DFT results

The (011) face of SiB3 (silicon triboride) in Imma (terminated by 2 B over SiB3) was studied in DFT (r2SCAN), where its directionally averaged tensile surface stress equals 0.0 N/m.